DFT results

| Compound | Symmetry | System | measured | Method | Remark | Result |
|---|---|---|---|---|---|---|
| SnGe2SeTe2 | P3m1, no. 156 | (11-20) slab, thickness t = 8.5 Å | - | LDA+SOC | doubtful: it includes the strain energy of another functional's geometry | surface energy 0.42 J/m² |
| cesium oxide | R-3m, no. 166 | (11-20) slab, thickness t = 4.3 Å | Cs2O (R-3m): electron affinity 0.6 eV | PBE+D3(BJ) | - | electron affinity 1.35 eV |
| α-quartz germanium dioxide | P3_121, no. 152 | (0001) slab, thickness t = 9.5 Å | - | PBEsol | doubtful | mean distance to the nearest neighbour 1.760 Å; distance between the film's outermost nuclei 7.151 Å; shortest distance between two atoms 1.752 Å |
| Re3Se4Cl | P-1, no. 2 | atomically thin sheet, number of layers: 1 | - | PBE+D3(BJ) | - | theoretical smallest direct gap 1.338 eV |
| ordered Ta0.5Nb0.5S4 | P422, no. 89 | S-site Se, 6.25% Se-doped | - | r2SCAN | - | lattice constant a 5.557 Å; lattice constant c 6.171 Å; mean distance from the doped site to its nearest neighbour 2.305 Å; change in volume per atom 1.076 % |
| ordered Hf0.75Zr0.25O2 | I-42m, no. 121 | - | - | PBE | - | energy of mixing from HfO2 and ZrO2 in the P42/nmc structure 0.592 meV/atom |
| Li2AgCd | F-43m, no. 216 | (100) slab, thickness t = 4.6 Å | - | PBE+D3 | doubtful: it includes the strain energy of another functional's geometry | surface energy 0.95 J/m² |
| Pb4SnSe5 | I4/mmm, no. 139 | (100) slab, thickness t = 6.6 Å | - | r2SCAN | doubtful: it includes the strain energy of another functional's geometry | surface energy 0.56 J/m² |
| Ni2MnIn | Fm-3m | (110) surface, 4.3 Å film | - | PW91 | - | density of states within about 0.2 eV of the Fermi level 0.693 states/eV per atom; spin polarisation near the Fermi level -14.82 %; largest spin moment on one atom 3.648 μB |
| ordered Sc0.5Al0.5N | Pna2_1, no. 33 | (010) slab, thickness t = 3.4 Å | - | LDA | - | ionization energy 4.48 eV |
| Si5C2Ge3 | Imm2 | (100) surface, 7.0 Å film | - | PBEsol | - | mean distance to the nearest neighbour 2.067 Å; distance between the film's outermost nuclei 6.480 Å; shortest distance between two atoms 1.814 Å |
| CoAl2O4 | Fd-3m | neutral Al vacancy, 28-atom cell | - | r²SCAN+rVV10 | doubtful | net spin moment of the cell 0.002 μB; largest spin moment on one atom 2.961 μB |